zincblende ZnTe, H interstitial (H$_\text{i}$), net spin 1 μB at charge 0 and 0 μB at charge -1 by r2SCAN (remark: one charge is never the lowest (negative U); one vibration describes it poorly; the carrier changes its orbital on the way; from an extrapolated curve; such barriers missed their lab check, and real ones can be far lower) → Marcus barrier for electron capture in charge state 0 0.00 eV, classical barrier for hole capture at charge state -1 (configuration-coordinate diagram) 0.25 eV, Marcus hole-capture barrier, q = -1 0.15 eV
4H-SiC, Cl at the C position neighboring a C-on-Si antisite defect (Cl$_\text{C}$–C$_\text{Si}$), 4H polytype, charge +3, on the Si site with 4 C at 1.88 to 1.89 Å and the C site with 4 Si at 1.88 to 1.90 Å, atom: Cl with 3 Si at 2.22 to 2.23 Å and 1 C at 2.49 Å, part of the defect by r²SCAN ΔSCF (remark: such values missed their lab check, which had only other elements) → Cl 2p core-level binding energy shift relative to substitutional Cl on the C site in charge state +3 -0.46 eV, initial-state contribution to the Cl 2p core-level shift relative to substitutional Cl on the C site in charge state +3 -0.57 eV, core-hole screening contribution to the Cl 2p binding-energy shift with respect to substitutional Cl_C with charge +3 0.11 eV
tetragonal (P42/nmc) ZrO2 with S on 3.12% of the anion sites, stress-free, Zr32O62S2 cell by PBEsol (remark: the same calculation in r2SCAN+rVV10 missed its lab check; the tetragonal cell is distorted, and is tetragonal only on average) → ΔE relative to the polar Pca2_1 phase 35.1 meV per formula unit
gaseous H2Se, name: hydrogen selenide by binary-encounter-Bethe (BEB) theory on G0W0 levels//ωB97X-D3(BJ) (remark: not checked against measurements) → incident electron energy at maximum ionization cross section 58 eV
gas-phase oxidative addition NbHCp2 + H2O → NbH2Cp2(OH) by ωB97M-V on a saddle from the learned potential OrbMol-v2 (remark: not checked against measurements; DFT didn't confirm this saddle) → transition-state electronic energy relative to the separated reactants, triplet path 247.5 kJ/mol
slab model of the monoclinic HfO$_{2}$ (111) surface (P21/c, free-standing, 6 cation layers), bare, doped with 2 N for O and 1 O vacancy per 49 Å² cell, dopants in the middle layers by r²SCAN+rVV10 (remark: not checked against measurements; the k-mesh can miss a band edge) → E$_{vac}$ − E$_{VBM}$ averaged over both surfaces 7.07 eV, electron affinity averaged over both surfaces 3.40 eV, calculated electronic band gap (counting any surface states) 3.67 eV
loss of NiPr$_{2}$ from gas-phase ZrCl$_{3}$(NiPr$_{2}$)⁺ to form ZrCl$_{3}$⁺ by ωB97M-V//ωB97X-D3(BJ) (remark: not checked against measurements) → dissociation energy D_0 3.57 eV
aqueous cleavage of the Ti-N bond of Ti(OH)3-NHTi(OH)3 (a cluster model of the oxidised surface of a nitride of Ti) by oxalic acid, 3 further explicit waters, etchant at 1 mol/L, a path on which the metal first binds the new group by ωB97M-V/C-PCM//B3LYP-D4 (remark: this method missed its lab check; the metal has fewer neighbors than in many solids, so may react far more easily than its film; the metal may hold too few waters; ωB97M-V's barriers on metals are below measured ones; forms with a further bridge, which can be much lower, were left out) → effective activation Gibbs energy at 25 °C (maximum rise above the lowest preceding minimum, reactants included) 45.8 kJ/mol, log10 of the Eyring rate constant per bond (s⁻¹) at 25 °C and 1 M etchant 4.8